DFT results

Formula & Space group & Functional & Result \\
\hline
Ba3Fe2O6 & I4/mmm, tetragonal & r²SCAN+U & formation energy from the elements -2.5 eV per atom \\
HfTa4B6 & Cmmm & DFT-r2SCAN & mass density 13.46 g/cm3; ΔE vs. competing phases 12 meV atom⁻¹; cohesive energy of the solid 7.77 eV per atom; density of states at the Fermi level 0.15 per eV per atom \\